When Fe hopping between interstitial positions in disilicon dinitride oxide [Cmc2₁] (path: the lowest for long-range travel along one line, charge +2) is calculated with GGA-PBEsol (remark: not checked against measurements), the diffusion barrier is 0.64 eV and the activation volume for migration (positive when the barrier increases with pressure) is 11.2 Å3.